Calculated properties

Within r2SCAN + T-matrix, Re on C's site in 3C-SiC (F-43m) (charge +1, 2 unpaired electrons, Re relaxed off the site) (remark: not checked against measurements; the defect's scattering is probably a little low; a charged defect's resonance can depend on the cell's size; leaves out scattering by the defect's spin or reorientation) is found to have a lowest-lying phonon scattering resonance frequency, phase-shift derived, sharp or broad of 3.4 THz.